Calculated properties

Crystal; Symmetry; Method; Result
monoclinic I2 O6 Zn1; P21, no. 4; DFT-r2SCAN; "effective mass m_n* for electrons 4° away from the c axis 1.1 mₑ; electron effective mass along b 1.9 mₑ; electron effective mass at 4° from the normal to the bc plane 2.0 mₑ"
tetragonal Br6 Mo1 Tl2; I4/m, no. 87; r²SCAN+U+rVV10; in-plane electron effective mass m*_ab 0.66 mₑ
tetragonal As2 Gd1 Nd1 O2 Zn2; P4mm, no. 99; DFT-r2SCAN; "in-plane electron effective mass m*_ab 0.21 mₑ; electron m* (∥ c) 1.1 mₑ"
tetragonal Ba1 F1 S2 Sc1; P4/mmm, no. 123; DFT-r2SCAN; "in-plane electron effective mass m*_ab 0.29 mₑ; electron m* (∥ c) 3.0 mₑ"
rhombohedral I1 Li7 N2; R3m, no. 160; DFT-r2SCAN; "in-plane electron effective mass m*_ab 0.37 mₑ; electron m* (∥ c) 0.32 mₑ"
monoclinic Na2 Sr1 Te4 Th1; P2/m, no. 10; r²SCAN+rVV10; "electron effective mass along b 0.45 mₑ; effective electron mass m*_e (∥ [101]) 0.57 mₑ; effective electron mass m*_e (∥ [10−1]) 4.0 mₑ"
FeMo6Se8; P1; DFT-r2SCAN; "electron effective mass at 21° from the normal to the bc plane 1.3 mₑ; effective mass m_n* for electrons 20° away from the c axis 6.5 mₑ; conduction-band effective mass 4° off the ac-plane normal 17 mₑ"
triclinic Br4 Pu1 Sc1; P-1, no. 2; r²SCAN+rVV10; "effective mass m_n* for electrons 9° away from the c axis 0.69 mₑ; electron effective mass along a direction 11° from [100] 1.8 mₑ; conduction-band effective mass 4° off the ac-plane normal 13 mₑ"